With r2SCAN+rVV10, we obtain for nitrogen-doped t-ZrO2 (P42/nmc), anion-site dopant fraction 3.12%, compensating oxygen-vacancy fraction 1.56% of O sites (clamping: polar-phase (111) plane at -2% biaxial strain, orientation: lowest in energy for this phase, cell: Zr32O61N2) a mean Bader charge of Zr of 2.68 e, a mean Bader charge of O of -1.35 e and a mean Bader charge of N of -1.73 e.
Calculations on non-polar orthorhombic (Pbcn) HfO2 with Zr on 75% of the cation sites, with the dopants filling adjacent cation planes in turn, normal to the polar phase's a axis (fully relaxed Zr24Hf8O64 supercell) with r2SCAN+rVV10 yield a mean Bader charge of Zr of 2.70 e, a mean Bader charge of Hf of 2.74 e and a mean Bader charge of O of -1.36 e.
With r2SCAN+rVV10, we obtain for monoclinic (P21/c) HfO2 with Zr on 50% of the cation sites (stress-free, one quasi-random Hf16Zr16O64 cell) a mean Bader charge of Zr of 2.68 e, a mean Bader charge of Hf of 2.72 e and a mean Bader charge of O of -1.35 e.